Simulation summary

Task: estimate the DFT-r2SCAN result for a neutral Al-on-Y antisite defect (AlY) (site 2 of 2) in Al1 N6 Sc3 Y2 (#6) (relative to the pure elements, supercell of 24 atoms).
Answer: defect formation energy 1.67 eV